DFT results

With DFT-PBEsol, we obtain for AuIn₃As₂Te₂ (space group No. 115) (under 8 GPa pressure) (remark: without LO-TO splitting) a highest optical phonon frequency at Γ of 248 cm^-1.